Cu6 Hf1 Zr1 (No. 25), Au_Cu (site 3 of 4), 1/24 substitution by optB88-vdW => DOS within ~0.4 eV of EF 0.477 states/eV per atom